{"formula": "BaAu2P4", "sg": "Fddd", "case": "+2% biaxial strain in the (010) plane", "xc": "HISS", "calculated lowest direct band-gap energy E_dir [eV]": 1.286, "elastic strain energy [meV/atom]": 3.066, "avg. in-plane stress (+ = tension) [GPa]": 1.045}
{"formula": "rhombohedral ordered AlP0.5Sb0.5", "sg": "R3m", "case": "biaxially strained by +2.4% in the (0001) plane, cell otherwise fixed", "xc": "LC-ωPBE", "calculated lowest direct band-gap energy E_dir [eV]": 5.396}